Formula; Space group; System; Theory; Remark; Result
orthorhombic Ta2VO7; Cmmm; -; r2SCAN+U+rVV10; the magnetic order is undecided; magnetization M 0.00 μB/atom
tetragonal PdAu; I41/amd; -; DFT-r2SCAN; -; "theoretical density 15.57 g/cc; energy above the convex hull of competing phases -11 meV atom⁻¹; cohesion energy 3.87 eV atom⁻¹; density of states at the Fermi energy 0.34 per eV per atom"
tetragonal Sc3Fe2RuGa9; P4/mmm; -; DFT-r2SCAN; -; "current spin polarization along the optimal direction 4 %; maximal altermagnetic spin-splitting energy 0.57 eV; average altermagnetic (AM) splitting of opposite-spin bands 0.102 eV; energy of the lowest non-altermagnetic order relative to the lowest altermagnetic order -10.8 meV per magnetic atom"
LiFeCr4S8; F-43m; (100) surface; DFT-r2SCAN; -; surface energy σ 0.61 J/m2
tetragonal HfTiCrC; P4mm; -; DFT-r2SCAN; -; "theoretical density 8.47 g/cc; energy above the convex hull of competing phases 101 meV atom⁻¹; cohesion energy 6.01 eV atom⁻¹; density of states at the Fermi energy 0.34 per eV per atom"
orthorhombic FeNi2Ge3; Pnma; (011) facet; DFT-r2SCAN; -; surface energy σ 1.62 J/m2
trigonal Ni12Al11Si; P3; (0001) facet, no spin; DFT-r2SCAN; -; surface energy σ 2.28 J/m2
tetragonal Co6Pd2B; P4/mmm; double counting: fixed, bands: pbesol, kelvin: 600; PBEsol+DMFT at 600 K with a fixed double counting, paramagnetic; -; "DMFT spectral gap in the paramagnetic state 0.0 eV; DMFT mass enhancement 1/Z 4.72; γ per formula unit (DMFT) 273.9 mJ/(mol K²); largest dynamically screened local magnetic moment along a single axis in the paramagnetic phase (DMFT) 1.67 μB; highest DMFT-calculated instantaneous local moment along the quantization axis 1.91 μB"
rhombohedral NiSb2S4; R-3m; -; r2SCAN+rVV10; -; "largest atom-resolved magnetic moment 1.34 μB; saturation magnetization 0.00 T; E(lowest non-FM order) − E(FM) -9.5 meV per magnetic atom"
hexagonal Ta3CoB4; P-6m2; -; DFT-r2SCAN; -; formation energy from the elements -0.51 eV atom⁻¹
orthorhombic LuNbO3; Ibca; -; a learned potential, on a structure that the potential relaxed and DFT didn't; -; "volume of the MLFF-optimized structure without DFT optimization 13.06 Å³/atom; E_f (MLIP energy and geometry, not DFT-relaxed) -2.990 eV atom⁻¹; energy relative to competing phases from a machine-learning potential, on a geometry optimized with the potential but not with DFT 330 meV atom⁻¹"
La2Pd2S5; I4/m; -; r2SCAN+rVV10; -; magnetization M 0.00 μB/atom